First-principles data

gallium tantalate [Cmmm] by DFT-HSE06 -> ΔE_f -2.51 eV atom⁻¹
RbMgBi [P4/nmm] by BLYP -> volume 39.1 Å³/atom
MgZn₄Se₄Te [Cm] by DFT-r2SCAN (remark: doubtful) -> direction-averaged hole mass m_h (harmonic mean) 0.345 m_0
AgAuZnSiTe₄ [I4̄] by PBEsol+SOC -> computed bandgap 0.00 eV
Ti₅AgAl₄ [P4/mmm] by PET-MAD-S 1.6 (machine-learned potential) -> lowest zone-centre optic mode frequency (negative when imaginary) 69.22 cm-1
Rb₂NaLiTe₂ [P4̄m2] by DFT-PBEsol -> static dielectric constant ε_0 9.2
gamma-titanium aluminide [P4/mmm] by DFT-r2SCAN -> lowest zone-centre optic mode frequency (negative when imaginary) 278.9 cm-1
Mn₇Ir [I4/mmm] by DFT-r2SCAN (remark: doubtful) -> lowest zone-centre optic mode frequency (negative when imaginary) 116.8 cm-1
Ag2Se [P-3m1] by SevenNet-0 (machine-learned potential) (remark: without LO-TO splitting) -> highest-frequency Γ mode without LO–TO splitting 104 cm-1
Pt2B [P63/mmc], +2.25% biaxial strain in the (0001) plane, other dimensions held by PET-OMat-S (machine-learned potential) (remark: without LO-TO splitting) -> highest-frequency Γ mode without LO–TO splitting 409 cm-1
Sc₂NiAs [Amm2] by r2SCAN-L -> volume 17.7 Å³/atom
Ti₂Rh₄SiGe [Cmmm] by DFT-r2SCAN -> volume 13.8 Å³/atom